Calculated properties

formula; symmetry; theory; result
Ti2CsBr9; P2/c; r²SCAN+rVV10; "mean Bader basin volume (Cs) 37.1 Å³; mean Bader basin volume (Ti) 9.2 Å³; mean Bader basin volume (Br) 35.0 Å³"
HgBaSe2; Pmc2_1; r²SCAN+rVV10; "mean Bader basin volume (Ba) 27.8 Å³; mean Bader basin volume (Hg) 27.7 Å³; mean Bader basin volume (Se) 34.3 Å³"
C9H11AlN2; C2/m; r²SCAN+rVV10; "mean Bader basin volume (N) 13.8 Å³; mean Bader basin volume (H) 7.1 Å³; mean Bader basin volume (Al) 4.5 Å³; mean Bader basin volume (C) 12.1 Å³"
HfRaSe3; C2/m; r²SCAN+rVV10; "mean Bader basin volume (Ra) 32.0 Å³; mean Bader basin volume (Hf) 12.9 Å³; mean Bader basin volume (Se) 33.5 Å³"
Ru2Sm5; C2/c; DFT-r2SCAN; "mean Bader basin volume (Sm) 24.8 Å³; mean Bader basin volume (Ru) 33.3 Å³"
FeAc4OS6; Cm; DFT-r2SCAN; "mean Bader basin volume (Fe) 13.5 Å³; mean Bader basin volume (Ac) 23.7 Å³; mean Bader basin volume (O) 14.3 Å³; mean Bader basin volume (S) 29.5 Å³"
ZnRu3; P-6m2; DFT-r2SCAN; "mean Bader basin volume (Ru) 14.1 Å³; mean Bader basin volume (Zn) 12.1 Å³"
C12H32CaO19; C2; r²SCAN+rVV10; "mean Bader basin volume (Ca) 11.8 Å³; mean Bader basin volume (H) 3.3 Å³; mean Bader basin volume (C) 5.9 Å³; mean Bader basin volume (O) 16.1 Å³"
AuAg4Pd5; P4/mmm; DFT-r2SCAN; "mean Bader basin volume (Pd) 16.2 Å³; mean Bader basin volume (Ag) 15.5 Å³; mean Bader basin volume (Au) 17.1 Å³"
Pt6TaMg; P4/mmm; DFT-r2SCAN; "mean Bader basin volume (Mg) 5.1 Å³; mean Bader basin volume (Ta) 11.4 Å³; mean Bader basin volume (Pt) 17.8 Å³"
Fe2(C2O4)(HPO4)2·4H2O; P2_1/c; r²SCAN+U+rVV10; "mean Bader basin volume (Fe) 7.6 Å³; mean Bader basin volume (H) 1.7 Å³; mean Bader basin volume (C) 4.6 Å³; mean Bader basin volume (P) 2.8 Å³; mean Bader basin volume (O) 15.8 Å³"
Cr2P3TeO12; Cc; r²SCAN+U; "mean Bader basin volume (Cr) 7.7 Å³; mean Bader basin volume (P) 2.8 Å³; mean Bader basin volume (Te) 22.0 Å³; mean Bader basin volume (O) 15.0 Å³"
IrMgCa2O6; C2/m; DFT-r2SCAN; "mean Bader basin volume (Ca) 11.7 Å³; mean Bader basin volume (Mg) 4.4 Å³; mean Bader basin volume (Ir) 10.2 Å³; mean Bader basin volume (O) 12.8 Å³"
Cu2CaSi2; I4/mmm; DFT-r2SCAN; "mean Bader basin volume (Ca) 12.9 Å³; mean Bader basin volume (Cu) 14.9 Å³; mean Bader basin volume (Si) 18.8 Å³"
Al3Ag2La2; Cmcm; DFT-r2SCAN; "mean Bader basin volume (La) 24.4 Å³; mean Bader basin volume (Ag) 25.4 Å³; mean Bader basin volume (Al) 21.9 Å³"
Pt2MgBa3O9; P6_3/mmc; DFT-r2SCAN; "mean Bader basin volume (Ba) 22.1 Å³; mean Bader basin volume (Mg) 4.5 Å³; mean Bader basin volume (Pt) 11.5 Å³; mean Bader basin volume (O) 12.7 Å³"
SnP4O12; C2/c; DFT-r2SCAN; "mean Bader basin volume (Sn) 9.5 Å³; mean Bader basin volume (P) 2.9 Å³; mean Bader basin volume (O) 16.2 Å³"
Ru2Sc2Y; P4/mbm; DFT-r2SCAN; "mean Bader basin volume (Y) 17.6 Å³; mean Bader basin volume (Sc) 11.2 Å³; mean Bader basin volume (Ru) 28.3 Å³"
CrLi6Cl8; I4/mmm; r²SCAN+U; "mean Bader basin volume (Li) 3.7 Å³; mean Bader basin volume (Cr) 11.1 Å³; mean Bader basin volume (Cl) 29.8 Å³"
ScMgCuSe3; P2_1/m; DFT-r2SCAN; "mean Bader basin volume (Cu) 13.0 Å³; mean Bader basin volume (Mg) 6.6 Å³; mean Bader basin volume (Sc) 10.7 Å³; mean Bader basin volume (Se) 30.7 Å³"
PuSrBaN3; C2/c; DFT-r2SCAN; "mean Bader basin volume (Ba) 27.4 Å³; mean Bader basin volume (Sr) 18.1 Å³; mean Bader basin volume (Pu) 18.4 Å³; mean Bader basin volume (N) 18.0 Å³"
AlV4C3 MAX phase; P6_3/mmc; DFT-r2SCAN; "mean Bader basin volume (V) 8.8 Å³; mean Bader basin volume (Al) 16.9 Å³; mean Bader basin volume (C) 10.4 Å³"
CuAsTe2; Pnma; r²SCAN+rVV10; "mean Bader basin volume (As) 24.4 Å³; mean Bader basin volume (Cu) 16.1 Å³; mean Bader basin volume (Te) 32.9 Å³"
K2CsTeCl; Cmcm; r²SCAN+rVV10; "mean Bader basin volume (Cs) 44.7 Å³; mean Bader basin volume (K) 24.2 Å³; mean Bader basin volume (Te) 68.9 Å³; mean Bader basin volume (Cl) 42.7 Å³"